Computed values

Crystal, Space group, Case, Functional, Remark, Surface energy [J/m²]
rhombohedral HfAuN(10-11) surface, R-3m, thickness t = 12.1 Å, DFT (PBEsol), "doubtful: the cells may differ in a second way, such as a distortion that only some of them made, so their differences needn't come from the stated change", 1.35